First-principles data

free-standing wurtzite (P6_3mc) GaN(10-10) slab with 6 cation layers, 2×1 in-plane cell, uptake of 2 H₂O per face per 33 Å² by PBEsol on r²SCAN+rVV10 geometries (remark: not checked against measurements) -> relative energy (bulk P63mc wurtzite plus free H₂O at 0 K set to zero) -84.9 meV per cation